Computed values

molybdenum diarsenide (space group #12), substitutional Si on the Mo site, 1/12 substitution by DFT (r2SCAN) → density of states within about 0.4 eV of the Fermi level 0.385 states/eV per atom
CaCu2P2 (space group P4/nmm), neutral Cu vacancy (4-fold site), 30-atom cell by vdW-DF → density of states within about 0.4 eV of the Fermi level 0.346 states/eV per atom